{"formula": "WSeTe", "sg": "P-6m2", "case": "P-6m2 order with 7% unlike pairs", "xc": "DFT (r2SCAN)", "remark": "doubtful: it includes the strain energy of another functional's geometry", "formation energy [eV per atom]": -0.30}